Task: estimate the GGA-PBE result for double perovskite IrCaBa2O6 ([001] axis strained by +2.4%, remaining dimensions unchanged) (remark: not the ground state).
Answer: mean distance to the nearest neighbour 2.195 Å, shortest distance from Ca to its first shell of neighbours 2.277 Å and longest distance from Ca to its first shell of neighbours 2.353 Å

Task: estimate the GGA-PBE result for a two-dimensional crystal of SnTiSe2S2 (same cell size and shape as ZrSnSe2S2).
Answer: mean distance to the nearest neighbour 2.514 Å, height between the outermost atoms 2.966 Å and mean distance from the Ti site to its 6 nearest neighbours 2.559 Å

Task: estimate the PBE+D3(BJ) result for SnHfS2Se2 in P3m1 (-3.6% biaxial (0001) strain at constant perpendicular cell length).
Answer: mean distance to the nearest neighbour 2.575 Å, shortest distance from S to its first shell of neighbours 2.518 Å and longest distance from S to its first shell of neighbours 2.555 Å

Q: What does GGA-PBE give for Pb2SnTiO6 in Pmm2 (on the lattice of Ba2SnTiO6)?
A: The mean distance to the nearest neighbour is 2.071 Å and the mean distance from the Pb site to its 12 nearest neighbours is 2.940 Å.

Q: What does GGA-PBEsol give for TaSrNO2 in I4/mcm (same cell size and shape as SrBiNO2)?
A: The mean distance to the nearest neighbour is 2.249 Å and the mean distance from the Ta site to its 6 nearest neighbours is 2.105 Å.

Task: estimate the GGA-PBE result for a sheet of VS2.
Answer: mean distance to the nearest neighbour 2.354 Å, height between the outermost atoms 2.935 Å, lattice constant a 3.187 Å and mean distance from the V site to its 6 nearest neighbours 2.354 Å

Task: estimate the GGA-PBEsol result for VSe in Cmcm (shear strain of +1.5% between the [010] and [001] directions).
Answer: mean distance to the nearest neighbour 2.544 Å, shortest distance from V to its first shell of neighbours 2.538 Å and longest distance from V to its first shell of neighbours 2.579 Å

Q: What does GGA-PBEsol give for NbTaC2 in P4/mmm (+2% biaxial (110) strain at constant perpendicular cell length)?
A: The mean distance to the nearest neighbour is 2.226 Å, the shortest distance from C to its first shell of neighbours is 2.226 Å and the longest distance from C to its first shell of neighbours is 2.270 Å.

Q: What does PBE+D3(BJ) give for PtVTe4 in P2/m (shear strain of +6.75% between the [100] and [010] directions)?
A: The mean distance to the nearest neighbour is 2.679 Å, the shortest distance from V to its first shell of neighbours is 2.688 Å and the longest distance from V to its first shell of neighbours is 2.734 Å.

Q: What does GGA-PBEsol give for WC-type NbN (shear strain of +3.6% between the [1-100] and [11-20] directions)?
A: The mean distance to the nearest neighbour is 2.202 Å, the shortest distance from N to its first shell of neighbours is 2.202 Å and the longest distance from N to its first shell of neighbours is 2.230 Å.

Task: estimate the GGA-PBEsol result for MnNaSb in P4/nmm ([110] axis strained by +2%, remaining dimensions unchanged).
Answer: mean distance to the nearest neighbour 2.864 Å, shortest distance from Sb to its first shell of neighbours 2.696 Å and longest distance from Sb to its first shell of neighbours 2.696 Å

Task: estimate the GGA-PBEsol result for a two-dimensional crystal of TiS2.
Answer: mean distance to the nearest neighbour 2.402 Å, height between the outermost atoms 2.857 Å, lattice constant a 3.345 Å and mean distance from the Ti site to its 6 nearest neighbours 2.402 Å

Task: estimate the GGA-PBE result for Hg3Zn5S8 in P3m1 (+3% biaxial strain in the (0001) plane, other dimensions held).
Answer: mean distance to the nearest neighbour 2.429 Å, shortest distance from Hg to its first shell of neighbours 2.585 Å and longest distance from Hg to its first shell of neighbours 2.595 Å

Task: estimate the GGA-PBE result for ZrSiO4 in I41/amd (+3% biaxial (100) strain at constant perpendicular cell length).
Answer: mean distance to the nearest neighbour 1.747 Å, shortest distance from Si to its first shell of neighbours 1.662 Å and longest distance from Si to its first shell of neighbours 1.666 Å

Q: What does GGA-PBEsol give for HfTiZr2O8 in P-42m (-3% uniaxial strain along [001], other dimensions held)?
A: The mean distance to the nearest neighbour is 1.962 Å, the shortest distance from Hf to its first shell of neighbours is 2.026 Å and the longest distance from Hf to its first shell of neighbours is 2.328 Å.

Task: estimate the GGA-PBE result for Cd3PbS2Se2 in Pm (on the lattice of Cd3HgS2Se2).
Answer: mean distance to the nearest neighbour 2.569 Å and mean distance from the Pb site to its 4 nearest neighbours 2.813 Å

Task: estimate the LDA result for MgSiN2 in R3m (same cell size and shape as MgGeN2).
Answer: mean distance to the nearest neighbour 1.810 Å and mean distance from the Si site to its 4 nearest neighbours 1.873 Å

Q: What does GGA-PBE give for a sheet of Bi2S3 (on the lattice of Bi2Se3)?
A: The mean distance to the nearest neighbour is 2.824 Å, the height between the outermost atoms is 6.395 Å and the mean distance from the S site to its first shell of neighbours is 2.901 Å.

Task: estimate the GGA-PBEsol result for RhPtCo3Al10 in Pm (+2.25% biaxial strain in the (001) plane, other dimensions held).
Answer: mean distance to the nearest neighbour 2.468 Å, shortest distance from Co to its first shell of neighbours 2.393 Å and longest distance from Co to its first shell of neighbours 2.715 Å

Task: estimate the GGA-PBEsol result for TiZrO4 in I-4m2 (-3% biaxial (001) strain at constant perpendicular cell length).
Answer: mean distance to the nearest neighbour 1.938 Å, shortest distance from Ti to its first shell of neighbours 1.920 Å and longest distance from Ti to its first shell of neighbours 1.948 Å

Q: What does GGA-PBEsol give for GaIn3N4 in P3m1 (+1% biaxial (0001) strain at constant perpendicular cell length)?
A: The mean distance to the nearest neighbour is 2.085 Å, the shortest distance from Ga to its first shell of neighbours is 1.936 Å and the longest distance from Ga to its first shell of neighbours is 2.085 Å.

Q: What does GGA-PBE give for ZnMg3Te4 in P-43m (+2% biaxial (111) strain at constant perpendicular cell length)?
A: The mean distance to the nearest neighbour is 2.774 Å, the shortest distance from Mg to its first shell of neighbours is 2.836 Å and the longest distance from Mg to its first shell of neighbours is 2.854 Å.

Task: estimate the GGA-PBEsol result for a sheet of TaO2.
Answer: mean distance to the nearest neighbour 2.070 Å, height between the outermost atoms 2.352 Å, lattice constant a 2.951 Å and mean distance from the Ta site to its 6 nearest neighbours 2.070 Å

Task: estimate the GGA-PBEsol result for Ru3AuAlB7 in Pm (+2% biaxial strain in the (001) plane, other dimensions held).
Answer: mean distance to the nearest neighbour 2.000 Å, shortest distance from B to its first shell of neighbours 1.775 Å and longest distance from B to its first shell of neighbours 2.258 Å